Calculated properties

| Compound | Method | Result |
|---|---|---|
| NV⁻ center in 3C-SiC with Ge at a back site under (−2, +2, −2)% strain | PBE spin-spin tensor | ZFS parameter D 1599 MHz; E 152 MHz |
| charge-neutral VV in 3C-SiC with tin in the side position at an applied strain of (+2, +2, −2)% | PBE (216 sites) | ZFS parameter D 815.4 MHz; a_iso(¹³C) at C1 77.9 MHz; dipolar hf parameter b (¹³C, C1) 17.7 MHz |
| NV⁻ in diamond with back Si | PBE spin-spin tensor | ZFS parameter D 2752 MHz; E 93.0 MHz |